| Crystal | Space group | Functional | Theoretical Eg (with SOC) [eV] | Density ρ [g/cm³] | Energy above the convex hull of competing phases [meV atom⁻¹] |
|---|---|---|---|---|---|
| Ga16AsN15 | P3m1 | r²SCANh | 1.58 | 6.13 | 105 |